Simulation summary

compound	symmetry	functional	remark	result
CaAl2SiN4	I-42m	HSE06	-	cell volume per atom 11.1 A^3/atom
SmRhO3	Pnma	HSE06	4f levels left out	computed band gap E_g 2.40 eV